At the DFT (r2SCAN) level, the (11-20) surface of Ba2RhNi [R3m] (6.4 Å film) shows an average distance from each atom to its closest neighbor of 2.716 Å, a geometric slab thickness excluding atomic radii of 4.522 Å and a shortest nearest-neighbor distance of 2.299 Å.
According to DFT (r2SCAN), the (110) surface plane of VFeGa [I4mm, tetragonal] (6.0 Å thin film) has an average distance from each atom to its closest neighbor of 2.365 Å, a geometric slab thickness excluding atomic radii of 4.572 Å and a shortest nearest-neighbor distance of 2.265 Å.
According to DFT-PBEsol, the (11-20) surface of RbGeVCl6 [P312] (6.5 Å film) has an average distance from each atom to its closest neighbor of 2.394 Å, a geometric slab thickness excluding atomic radii of 5.627 Å and a shortest nearest-neighbor distance of 2.208 Å.
According to DFT (r2SCAN), the (11-20) surface plane of LaYBi2 [R-3m, rhombohedral] (4.5 Å thin film) has an average distance from each atom to its closest neighbor of 3.071 Å, a geometric slab thickness excluding atomic radii of 2.606 Å and a shortest nearest-neighbor distance of 3.038 Å.
At the DFT (r2SCAN) level, the (110) surface plane of CaYAuGe [F-43m, cubic] (10.1 Å thin film) shows an average distance from each atom to its closest neighbor of 2.971 Å, a geometric slab thickness excluding atomic radii of 8.113 Å and a shortest nearest-neighbor distance of 2.918 Å.
According to DFT-PBEsol, a thin (001)-oriented layer of nickel monosilicide (NiSi) (around 8 angstroms thick, outermost nickel swapped out for platinum) has an average distance from each atom to its closest neighbor of 2.289 Å, a geometric thickness (center to center of the outermost atoms) of 7.571 Å and a first-neighbor distance from a substitutional site to the film's host atoms of 2.386 Å.
At the DFT-PBEsol level, the (110) surface of CrMnRuSb [F-43m] (8.6 Å film) (remark: doubtful) shows an average distance from each atom to its closest neighbor of 2.568 Å, a geometric slab thickness excluding atomic radii of 7.231 Å and a shortest nearest-neighbor distance of 2.482 Å.
According to DFT-PBEsol, the (001) surface plane of Cs2MnSnTe4 [Fddd, orthorhombic] (6.3 Å thin film) has an average distance from each atom to its closest neighbor of 3.014 Å, a geometric slab thickness excluding atomic radii of 3.250 Å and a shortest nearest-neighbor distance of 2.721 Å.
At the DFT-PBEsol level, a (0001) film of V (about 11 Å thick, with Nb for the outermost V) shows an average distance from each atom to its closest neighbor of 2.493 Å, a geometric thickness (center to center of the outermost atoms) of 10.04 Å and a first-neighbor distance from a substitutional site to the film's host atoms of 2.502 Å.
According to DFT-PBEsol, the (010) surface plane of La2RuFeSi4 [Amm2, orthorhombic] (8.4 Å thin film) has an average distance from each atom to its closest neighbor of 2.499 Å, a geometric slab thickness excluding atomic radii of 6.637 Å and a shortest nearest-neighbor distance of 2.273 Å.
At the hybrid DFT (HSE06) level, the (110) surface plane of TiGeO4 [C2/m, monoclinic] (7.0 Å thin film) shows an average distance from each atom to its closest neighbor of 1.823 Å, a geometric slab thickness excluding atomic radii of 5.846 Å and a shortest nearest-neighbor distance of 1.774 Å.
According to DFT (r2SCAN), the (101) surface plane of NbRh [P4/mmm, tetragonal] (6.8 Å thin film) has an average distance from each atom to its closest neighbor of 2.716 Å, a geometric slab thickness excluding atomic radii of 4.435 Å and a shortest nearest-neighbor distance of 2.705 Å.
According to r²SCAN+D3(BJ), a sheet of In3Ga3STe5 [Cm] (2 layers) has an average distance from each atom to its closest neighbor of 2.597 Å, a geometric thickness (center to center of the outermost atoms) of 13.02 Å and an average layer-to-layer distance of 7.563 Å.
At the hybrid DFT (HSE06) level, the (100) surface of ScCuOS [P4/nmm] (14.4 Å film) shows an average distance from each atom to its closest neighbor of 2.139 Å, a geometric slab thickness excluding atomic radii of 13.22 Å and a shortest nearest-neighbor distance of 1.963 Å.
At the DFT-PBEsol level, the (101) surface plane of Cs2SeF4Cl2 [I4/m, tetragonal] (11.6 Å thin film) shows an average distance from each atom to its closest neighbor of 2.267 Å, a geometric slab thickness excluding atomic radii of 8.871 Å and a shortest nearest-neighbor distance of 1.894 Å.
At the DFT (r2SCAN) level, the (11-20) surface of AlGeP [P3m1] (5.9 Å film) shows an average distance from each atom to its closest neighbor of 2.349 Å, a geometric slab thickness excluding atomic radii of 4.652 Å and a shortest nearest-neighbor distance of 2.297 Å.
At the DFT-PBEsol level, a thin (100)-oriented layer of CaAu2Si2 (around 11 angstroms thick, outermost gold swapped out for copper) shows an average distance from each atom to its closest neighbor of 2.545 Å, a geometric thickness (center to center of the outermost atoms) of 8.748 Å and a first-neighbor distance from a substitutional site to the film's host atoms of 2.407 Å.
At the DFT-PBEsol level, the (11-20) surface of Ru3Pt2Ni [P3m1] (5.4 Å film) shows an average distance from each atom to its closest neighbor of 2.493 Å, a geometric slab thickness excluding atomic radii of 4.029 Å and a shortest nearest-neighbor distance of 2.428 Å.
At the DFT-PBEsol level, the (100) surface plane of NbNiSi2 [P4/nmm, tetragonal] (8.9 Å thin film) shows an average distance from each atom to its closest neighbor of 2.395 Å, a geometric slab thickness excluding atomic radii of 7.189 Å and a shortest nearest-neighbor distance of 2.204 Å.
At the DFT (r2SCAN) level, the (110) surface plane of Cu2HgGeS2Se2 [Fmm2, orthorhombic] (8.4 Å thin film) shows an average distance from each atom to its closest neighbor of 2.313 Å, a geometric slab thickness excluding atomic radii of 8.145 Å and a shortest nearest-neighbor distance of 2.155 Å.
According to hybrid DFT (HSE06), the (100) surface plane of CsPb2F5 [I4/mmm, tetragonal] (11.8 Å thin film) has an average distance from each atom to its closest neighbor of 2.421 Å.
At the hybrid DFT (HSE06) level, the (010) surface plane of Na2CrF4 [P21/c, monoclinic] (9.4 Å thin film) shows an average distance from each atom to its closest neighbor of 2.048 Å, a geometric slab thickness excluding atomic radii of 8.212 Å and a shortest nearest-neighbor distance of 1.971 Å.
According to DFT (r2SCAN), the (110) surface plane of NbNi [P4/mmm, tetragonal] (5.7 Å thin film) has an average distance from each atom to its closest neighbor of 2.621 Å, a geometric slab thickness excluding atomic radii of 3.881 Å and a shortest nearest-neighbor distance of 2.573 Å.
According to r²SCAN+D3(BJ), a sheet of 1T-TaTe2 [P-3m1] (2 layers) has an average distance from each atom to its closest neighbor of 2.788 Å, a geometric thickness (center to center of the outermost atoms) of 10.51 Å and an average layer-to-layer distance of 6.898 Å.
At the DFT-PBEsol level, the (001) surface plane of ZnInGa [C2/m, monoclinic] (11.9 Å thin film) shows an average distance from each atom to its closest neighbor of 2.634 Å, a geometric slab thickness excluding atomic radii of 10.37 Å and a shortest nearest-neighbor distance of 2.536 Å.
According to DFT-PBEsol, the (100) surface of NdRh2B2C [I4/mmm] (5.7 Å film) has an average distance from each atom to its closest neighbor of 1.887 Å, a geometric slab thickness excluding atomic radii of 3.787 Å and a shortest nearest-neighbor distance of 1.461 Å.
At the DFT (r2SCAN) level, the (010) surface plane of Ga3NAsSb [Cm, monoclinic] (5.7 Å thin film) shows an average distance from each atom to its closest neighbor of 2.131 Å, a geometric slab thickness excluding atomic radii of 4.769 Å and a shortest nearest-neighbor distance of 1.860 Å.
At the hybrid DFT (HSE06) level, the (010) surface plane of Be2HgZnS4 [Cm, monoclinic] (9.2 Å thin film) shows an average distance from each atom to its closest neighbor of 2.148 Å, a geometric slab thickness excluding atomic radii of 8.206 Å and a shortest nearest-neighbor distance of 2.027 Å.
According to DFT (r2SCAN), the (110) surface plane of MgCu2SiS2Se2 [Fmm2, orthorhombic] (8.3 Å thin film) has an average distance from each atom to its closest neighbor of 2.247 Å, a geometric slab thickness excluding atomic radii of 8.129 Å and a shortest nearest-neighbor distance of 2.036 Å.
At the DFT-PBEsol level, the (100) surface of Th2NBiO [I-4m2] (4.1 Å film) shows an average distance from each atom to its closest neighbor of 2.408 Å, a geometric slab thickness excluding atomic radii of 3.497 Å and a shortest nearest-neighbor distance of 2.175 Å.
According to hybrid DFT (HSE06), the (010) surface plane of calcium peroxide (CaO2) [C2/c, monoclinic] (7.1 Å thin film) has an average distance from each atom to its closest neighbor of 1.733 Å, a geometric slab thickness excluding atomic radii of 5.465 Å and a shortest nearest-neighbor distance of 1.453 Å.
At the DFT (r2SCAN) level, the (11-20) surface plane of BaRu2O6 [P-31m, trigonal] (10.6 Å thin film) shows an average distance from each atom to its closest neighbor of 1.952 Å, a geometric slab thickness excluding atomic radii of 10.36 Å and a shortest nearest-neighbor distance of 1.685 Å.